First-principles data

According to r²SCAN, K2PoI6 (I4/m) (remark: doubtful) has a m_h* (harmonic average over directions) of 0.924 m_0.

At the r²SCAN level, CdHgZn2Te4 (Cm) (+1% uniaxial strain along [100]) shows a lowest zone-center optical phonon frequency (negative if imaginary) of 24.70 cm-1.

At the r2SCAN+D3(BJ) level, Ga3BN2P2 (P3m1, No. 156) (constrained to the Al3BN2P2 lattice) shows a calculated band-gap energy of 0.00 eV.

According to GGA-PBEsol, ordered Lu2Se2.5S0.5 (Pm, No. 6) has a K_0 of 40 GPa.